Computed values

* YGa2AlN4 (yttrium gallium aluminum nitride) (#82): SevenNet-l3i5 (machine-learned potential) single-crystal elastic constant C44 83.44 GPa, VRH Poisson's ratio 0.333, polycrystalline longitudinal elastic wave velocity vl 6.720 km/s, transverse acoustic velocity vT in polycrystalline form 3.359 km/s, Debye temperature from elastic constants 476.9 K
* AgAlSnO4 (silver aluminum tin oxide) (#82): MACE-MPA-0 (machine-learned potential) single-crystal elastic constant C44 18.46 GPa, VRH Poisson's ratio 0.335, polycrystalline longitudinal elastic wave velocity vl 3.793 km/s, transverse acoustic velocity vT in polycrystalline form 1.891 km/s, Debye temperature from elastic constants 247.0 K
* Pd4Co5 intermetallic (#139): PET-OMat-S (machine-learned potential) single-crystal elastic constant C44 107.1 GPa, VRH Poisson's ratio 0.289, polycrystalline longitudinal elastic wave velocity vl 4.992 km/s, transverse acoustic velocity vT in polycrystalline form 2.719 km/s, Debye temperature from elastic constants 384.0 K
* Ba2Al2O5 (barium aluminum oxide) (#123), P = 20 GPa: PET-MAD-S 1.6 (machine-learned potential) single-crystal elastic constant C44 117.5 GPa, VRH Poisson's ratio 0.292, polycrystalline longitudinal elastic wave velocity vl 7.467 km/s, transverse acoustic velocity vT in polycrystalline form 4.049 km/s, Debye temperature from elastic constants 590.2 K
* Sc4FeIr intermetallic (#123): PET-OMat-S (machine-learned potential) single-crystal elastic constant C44 32.85 GPa, VRH Poisson's ratio 0.286, polycrystalline longitudinal elastic wave velocity vl 4.466 km/s, transverse acoustic velocity vT in polycrystalline form 2.444 km/s, Debye temperature from elastic constants 301.1 K
* CrFe5Tl2 intermetallic (#139): PET-OMat-S (machine-learned potential) single-crystal elastic constant C44 54.33 GPa, VRH Poisson's ratio 0.333, polycrystalline longitudinal elastic wave velocity vl 3.640 km/s, transverse acoustic velocity vT in polycrystalline form 1.821 km/s, Debye temperature from elastic constants 247.8 K
* LiRuC2O6 (#148): PET-OMat-S (machine-learned potential) single-crystal elastic constant C44 28.03 GPa, VRH Poisson's ratio 0.243, polycrystalline longitudinal elastic wave velocity vl 6.017 km/s, transverse acoustic velocity vT in polycrystalline form 3.507 km/s, Debye temperature from elastic constants 545.3 K
* Sc6C3N2 (R-3m): r²SCAN single-crystal elastic constant C44 70.33 GPa, VRH Poisson's ratio 0.330, polycrystalline longitudinal elastic wave velocity vl 7.539 km/s, transverse acoustic velocity vT in polycrystalline form 3.796 km/s, Debye temperature from elastic constants 510.4 K
* Zr2HgGa intermetallic (#123): PET-OMat-S (machine-learned potential) single-crystal elastic constant C44 70.11 GPa, VRH Poisson's ratio 0.333, polycrystalline longitudinal elastic wave velocity vl 4.022 km/s, transverse acoustic velocity vT in polycrystalline form 2.011 km/s, Debye temperature from elastic constants 246.9 K
* Rh2Ga2Sn (P-3m1): PET-OMat-S (machine-learned potential) single-crystal elastic constant C44 12.77 GPa, VRH Poisson's ratio 0.395, polycrystalline longitudinal elastic wave velocity vl 4.202 km/s, transverse acoustic velocity vT in polycrystalline form 1.753 km/s, Debye temperature from elastic constants 226.9 K
* Sc5Fe4Ga (P4/mmm): PET-OMat-S (machine-learned potential) single-crystal elastic constant C44 37.29 GPa, VRH Poisson's ratio 0.275, polycrystalline longitudinal elastic wave velocity vl 5.046 km/s, transverse acoustic velocity vT in polycrystalline form 2.813 km/s, Debye temperature from elastic constants 366.7 K
* KTlZn2P2 (P-3m1), on the lattice of RbTlZn2P2: PET-OMat-S (machine-learned potential) single-crystal elastic constant C44 9.61 GPa, VRH Poisson's ratio 0.262, polycrystalline longitudinal elastic wave velocity vl 3.514 km/s, transverse acoustic velocity vT in polycrystalline form 1.995 km/s, Debye temperature from elastic constants 223.8 K